First-principles data

compound; symmetry; case; functional; remark; ΔEf(q = -2) with the Fermi energy at the VBM [eV]
Hf3GeO8; I-42m, No. 121; native Ge interstitial, under the most favorable growth conditions for the defect; r2SCAN with HSE06 band edges; further charges may be stable; 15.88